Simulation summary

| formula | symmetry | system | method | remark | result |
|---|---|---|---|---|---|
| tetragonal Rh2NpGe2 | I4/mmm | - | rVV10 | - | N(E) within ~0.2 eV of E_F 1.158 states/eV per atom; electron spin polarization in an energy window around E_F 58.84 %; largest single-site spin moment (m_max) 3.792 μB |
| rhombohedral AuAg | R-3m | - | r2SCAN | - | N(E) within ~0.2 eV of E_F 0.255 states/eV per atom; Fermi-surface average of v_F 14.31 10⁵ m/s |
| orthorhombic Ta3B4 | Immm | ε_biax = +2.4% in the (001) plane, all other strains zero | SCAN+rVV10 | - | N(E) within ~0.2 eV of E_F 0.273 states/eV per atom; ΔE vs. the undeformed cell 25.68 meV per atom; mean in-plane normal stress in the tension-positive convention 16.02 GPa |
| orthorhombic SnTi3 | Cmcm | under biaxial strain of -4.5% in the (001) plane | AM05 | - | N(E) within ~0.2 eV of E_F 0.914 states/eV per atom; ΔE vs. the undeformed cell 62.90 meV per atom; mean in-plane normal stress in the tension-positive convention -13.69 GPa |
| monoclinic Si3Se4 | C2/m | - | PBEsol | - | N(E) within ~0.2 eV of E_F 0.297 states/eV per atom |
| HfZr2STe5 | Cm | +0.5% biaxial strain in the (001) plane | rev-vdW-DF2 | - | N(E) within ~0.2 eV of E_F 0.257 states/eV per atom; ΔE vs. the undeformed cell 0.214 meV per atom; mean in-plane normal stress in the tension-positive convention 0.260 GPa |
| cubic NiLiNa2H6 | Fm-3m | P = 9 GPa | r2SCAN | - | N(E) within ~0.2 eV of E_F 0.257 states/eV per atom |
| cubic AlFe2Hf | Fm-3m | uniaxial strain ε = +2% along [110] | PBEsol | - | N(E) within ~0.2 eV of E_F 1.024 states/eV per atom; Fermi-surface average of v_F 2.053 10⁵ m/s; electron spin polarization in an energy window around E_F -72.50 %; largest single-site spin moment (m_max) 0.517 μB; ΔE vs. the undeformed cell 4.244 meV per atom; σ_uniaxial (tensile > 0) 5.127 GPa |
| rhombohedral Al2CuTi2 | R3m | uniaxial strain ε = +2% along [0001] | r2SCAN | - | N(E) within ~0.2 eV of E_F 0.729 states/eV per atom; ΔE vs. the undeformed cell 4.609 meV per atom; σ_uniaxial (tensile > 0) 4.455 GPa |
| tetragonal NiCu4Pt2Rh | I4/mmm | under biaxial strain of -0.5% in the (001) plane | WC | - | N(E) within ~0.2 eV of E_F 1.423 states/eV per atom |
| AlB2-type MoB2 | - | under biaxial strain of +1.5% in the (11-20) plane | r2SCAN | - | N(E) within ~0.2 eV of E_F 0.493 states/eV per atom; Fermi-surface average of v_F 6.499 10⁵ m/s; ΔE vs. the undeformed cell 7.631 meV per atom; mean in-plane normal stress in the tension-positive convention 9.143 GPa |
| hexagonal Co6MoTi | P-6m2 | P = 4 GPa | r2SCAN | - | N(E) within ~0.2 eV of E_F 0.782 states/eV per atom |
| Pb2CGe | R3m | - | r²SCAN+rVV10 | - | N(E) within ~0.2 eV of E_F 0.223 states/eV per atom; Fermi-surface average of v_F 5.782 10⁵ m/s |
| B1 YTe | - | - | r2SCAN | - | N(E) within ~0.2 eV of E_F 0.556 states/eV per atom; Fermi-surface average of v_F 8.235 10⁵ m/s |
| InBPSb | Pmmm | - | HSE06 | - | N(E) within ~0.2 eV of E_F 0.370 states/eV per atom |
| monoclinic CrSi | P21/c | uniaxial strain ε = -3% along [100] | WC | - | N(E) within ~0.2 eV of E_F 0.628 states/eV per atom |
| tetragonal Al2Pd5U | I4/mmm | - | PBEsol | - | N(E) within ~0.2 eV of E_F 1.139 states/eV per atom; electron spin polarization in an energy window around E_F 79.63 %; largest single-site spin moment (m_max) 1.914 μB |
| cubic VSi | P213 | - | AM05 | - | N(E) within ~0.2 eV of E_F 0.490 states/eV per atom |
| tetragonal SnSi4CGe4 | I-4m2 | shear strain of +6.75% between the [110] and [001] directions | r2SCAN | - | N(E) within ~0.2 eV of E_F 0.138 states/eV per atom; ΔE vs. the undeformed cell 19.10 meV per atom; τ_shear 4.539 GPa |
| tetragonal Al3Pd4La2Si | P-4m2 | at the lattice parameters of La2Pd4Ga3Si | optB86b-vdW | doubtful | N(E) within ~0.2 eV of E_F 0.614 states/eV per atom |
| α-Ti | - | shear strain of +6.75% between the [0001] and [11-20] directions | HSE06 | doubtful: the average over energy may be far from the value at the Fermi level itself, and can even change the other way | N(E) within ~0.2 eV of E_F 0.573 states/eV per atom |
| tetragonal CuV5 | P4/mmm | - | BEEF-vdW | - | N(E) within ~0.2 eV of E_F 1.378 states/eV per atom |
| cubic Ge | Im-3m | - | OFR2 | - | N(E) within ~0.2 eV of E_F 0.490 states/eV per atom; Fermi-surface average of v_F 15.70 10⁵ m/s |
| CaPdAl2Ge | I4mm | - | HISS | - | N(E) within ~0.2 eV of E_F 0.165 states/eV per atom |